Calculated properties

Task: estimate the PBEsol on HSE06 geometries result for vanadium (V, which isn't a vacancy) on Si's site in diamond cubic Si in Fd-3m (charge -1, spin 1, about Td symmetry, nucleus: Si with 4 Si at 2.35 to 2.36 Å, 5.95 Å from the atom with the most spin, mean of 12 alike).
Answer: Voronoi spin population of the atom 0.000 electrons

Q: What does RPBE give for P migration by the vacancy mechanism in rock-salt TiN in Fm-3m (path: the lowest for long-range travel, on N's site, paired with a vacancy of N) (remark: not checked against measurements)?
A: The diffusion barrier is 3.18 eV.

Task: estimate the r2SCAN+rVV10 result for bulk anatase (I41/amd) TiO2 (remark: not checked against measurements; these methods wrongly put other TiO2 phases below rutile).
Answer: total energy referenced to the bulk rutile structure (space group P42/mnm) -4.3 meV per cation

Task: estimate the HSE06 ΔSCF on r2SCAN+rVV10 geometries result for an F atom (bonded to 2 Hf of the surface) of reacted NF3 (split into NO (with O from the slab, with no bond to the surface) and 3 × F (on Hf)) on clean m-HfO2(-111) (adsorbed at an areal density of 0.76/nm²) (remark: its lab check passed, but had no case like this; other products may be lower).
Answer: F 1s core ionization energy (relative to the vacuum level of the surface with no adsorbate, calibrated using one experimental peak) 690.37 eV

Task: estimate the RPBE ΔSCF on r2SCAN+rVV10 geometries result for a Xe atom (bonded to Mo of the surface) of reacted XeF2 (split into Xe (on Mo) and 2 × F (on Mo)) on Mo(110) (clean surface) (adsorbed at an areal density of 0.89/nm²) (remark: its lab check passed, but had no case like this; other products may be lower).
Answer: binding energy Eb of the xenon 3d5/2 level with respect to the Fermi energy after calibration to one experimental line 670.60 eV

Q: What does ωB97M-V//PBE0-D3(BJ) give for the gas-phase reaction BiH2(OtBu) → BiH2(OH) + Me2C=CH2 (remark: not checked against measurements)?
A: The ΔH(298 K) of reaction is 60.7 kJ/mol, the reaction Gibbs energy, ΔrG, at T = 298 K and p = 1 bar is 9 kJ/mol, the reaction Gibbs energy, ΔrG, at T = 500 K and p = 1 bar is -27 kJ/mol and the reaction Gibbs energy, ΔrG, at T = 700 K and p = 1 bar is -63 kJ/mol.

Q: What does HSE06 hybrid DFT give for F_O in amorphous In-Ga-Zn-O (In:Ga:Zn = 2:1:1) (mean across sites) (remark: a learned potential made the glass; not checked against measurements; some sites trap no further electrons; some of its traps are shallow in r2SCAN, and may ionise in a larger cell)?
A: The (+/−) transition level below the conduction band is -0.83 eV.

Task: estimate the HSE06 hybrid DFT result for interstitial hydrogen in amorphous indium gallium zinc oxide (In:Ga:Zn = 5:1:6) (averaged over 7 sites with the hydroxyl O coordinated by 1 In and 2 Zn, EF at the CBM, referenced to ½H2) (remark: a learned potential made the glass; not checked against measurements).
Answer: E_f (q = +1) -1.01 eV